DFT results

Mg5SSe4 (space group No. 71), +2.4% [010] uniaxial strain by PET-OMat-S (machine-learned potential) => energy relative to the unstrained structure 3.430 meV atom⁻¹, uniaxial stress (+ tensile, − compressive) 2.160 GPa